beta-PbO2, Mg_Pb, 25% Mg doping by BEEF-vdW -> computed highest occupied to lowest unoccupied eigenvalue gap 0.000 eV
Y4Ru6SiGe9 in P1, far pair by hybrid DFT (HSE06) -> computed highest occupied to lowest unoccupied eigenvalue gap 0.000 eV
Mn3B2O6 in No. 58, As_O (site 2 of 2), site fraction 1/24 by DFT (PBEsol) (remark: not the ground state) -> computed highest occupied to lowest unoccupied eigenvalue gap 0.169 eV
TaNb3AsP3 in No. 5, Se_P (next to 4 Nb and 2 Ta), 16.7% Se doping by rev-vdW-DF2 -> computed highest occupied to lowest unoccupied eigenvalue gap 0.000 eV